hexagonal Al3 Ir1 [P63/mmc], In-for-Al substitution (3-fold site), 4.17% In doping
functional: rev-vdW-DF2
density of states within about 0.4 eV of the Fermi level: 0.226 states/eV per atom

MoSi7C8 [I-4m2], Sb substituting for Si (site 1 of 2), 1 in 14
functional: HSEsol
density of states within about 0.4 eV of the Fermi level: 0.133 states/eV per atom
spin polarisation near the Fermi level: 10.27 %
net spin moment of the cell: 4.263 μB
largest spin moment on one atom: 1.159 μB

triclinic Ge2 S3 Sb1 [P-1], neutral vacant S site (next to 1 Ge and 2 Sb), 36-atom supercell
functional: HISS
density of states within about 0.4 eV of the Fermi level: 0.147 states/eV per atom

MoSi2-type Ti2Pd [I4/mmm], Au substituting for Ti, 1 in 18
functional: BEEF-vdW
density of states within about 0.4 eV of the Fermi level: 0.969 states/eV per atom

L10 AuCu [P4/mmm], Ti substituting for Cu, 1 in 16
functional: BEEF-vdW
density of states within about 0.4 eV of the Fermi level: 0.360 states/eV per atom

AlB2-type MoB2, Gd-for-Mo substitution, 1 of 8 replaced
functional: HSE06
density of states within about 0.4 eV of the Fermi level: 0.348 states/eV per atom
spin polarisation near the Fermi level: -0.56 %
net spin moment of the cell: 6.639 μB
largest spin moment on one atom: 6.946 μB

rhombohedral B7 N5 P2 [R3m], Si-for-P substitution (site 2 of 2), 25% Si doping
functional: GFN1-xTB (tight binding)
density of states within about 0.4 eV of the Fermi level: 0.038 states/eV per atom

tetragonal In1 Mg14 Sn1 [P4/mmm]
functional: r2SCAN
density of states within about 0.4 eV of the Fermi level: 0.378 states/eV per atom